DFT results

| Formula | System | Theory | Remark | Ru–O bond length of the newly formed bond in the product [Å] |
|---|---|---|---|---|
| HfO2(-111) (monoclinic, hydroxylated, terminal OH 2.3/nm², bridging OH 2.3/nm²) | reaction Ru(tmm)(CO)3 → Ru(tmm)(CO)2* + CO (Ru(tmm)(CO)3 = tricarbonyl(trimethylenemethane)ruthenium), lateral cell area: 1.31 nm² | r2SCAN+rVV10 | - | 2.24 |
| OCH3-terminated α-cristobalite SiO2(101) (4.9 OCH3/nm²) | reaction Ru(tmm)(CO)3 → Ru(tmm)(CO)2* + CO (Ru(tmm)(CO)3 = tricarbonyl(trimethylenemethane)ruthenium), lateral cell area: 1.63 nm² | r2SCAN+rVV10 | - | 2.32 |
| amorphous InGaZnO4 surface bearing 6.9 OH groups per nm² | reaction Ru(PhEt)(Et-chd) → Ru(PhEt)* + Et-chd (Ru(PhEt)(Et-chd) = (1-ethyl-1,4-cyclohexadiene)(ethylbenzene)ruthenium), lateral cell area: 1.16 nm² | r2SCAN+rVV10 | one patch of a glass that a learned potential made; the slab has a lower form | 1.94 |